DFT results

[r²SCAN+rVV10] ZrNiCuZn in F-43m, Pt substituting for Ni, 1 in 8: substitution energy = -1.07 eV